DFT results

## Hf-site co-substituted SrHfO3 perovskite (1 Al + 1 Ta, 8-f.u. cell), minimum-energy configuration among those examined, no residual stress, sp. gr. P-1
r²SCAN+rVV10 results
remark: not checked against measurements
average length of the bonds to strontium: 2.714 Å
shortest Sr bond length: 2.491 Å
Sr effective coordination number: 9.2
largest deviation of Sr from its ideal lattice site: 0.17 Å
average length of the bonds to hafnium: 2.068 Å
shortest Hf bond length: 2.046 Å